| compound | symmetry | method | energy offset between the first and second valence bands [eV] |
|---|---|---|---|
| C18H14N4 | P-1, triclinic | r2SCAN+rVV10 | 0.09 |
| C10H7F3N2O2S | P-1, triclinic | r2SCAN+rVV10 | 0.06 |
| RbHfSe2F | P21/m, monoclinic | r2SCAN+rVV10 | 0.17 |
| Sr5Si2N6 | C2/m, monoclinic | r2SCAN | 0.03 |
| Rb2CeI4Cl2 | C2/m | r2SCAN+rVV10 | 0.01 |
| LaY7O12 | I212121, orthorhombic | r2SCAN | 0.08 |
| Rb2BaPt2(CN)8 | P4/mmm, tetragonal | r2SCAN | 1.10 |
| CaBeO2 | P3121 | r2SCAN | 0.12 |
| RbAgZrBr6 | P-31c, trigonal | r2SCAN+rVV10 | 0.00 |
| FrTl2NbS4 | I-42m | r2SCAN+rVV10 | 0.17 |
| Tl4Pm3BiS8 | R-3m, rhombohedral | r2SCAN+rVV10 | 0.65 |
| C12H17ClN4O | P-1, triclinic | r2SCAN+rVV10 | 0.04 |
| Sr4Hf3TiO12 | P-1, triclinic | r2SCAN | 0.01 |
| Pb2SBr2 | Cmcm, orthorhombic | r2SCAN+rVV10 | 0.20 |
| MgTaVO6 | P42nm, tetragonal | r2SCAN | 0.21 |
| Rb2Ni2PtS4 | Fmmm, orthorhombic | r2SCAN | 0.00 |
| Cs2Zr(BO3)2 | R-3m, rhombohedral | r2SCAN+rVV10 | 0.40 |
| Cs2Rb5O2Cl3 | I4/mmm, tetragonal | r2SCAN+rVV10 | 0.00 |
| TlInS2-III | - | r2SCAN | 0.77 |
| C15H14Cl2 | P-1, triclinic | r2SCAN+rVV10 | 0.00 |
| CoAuS2 | R-3m, rhombohedral | r2SCAN | 0.00 |
| C5H8O3 | C2/c | r2SCAN+rVV10 | 0.00 |
| LuWO4Cl | P-1, triclinic | r2SCAN | 0.13 |
| NdTaO4 | P21/c, monoclinic | r2SCAN | 0.00 |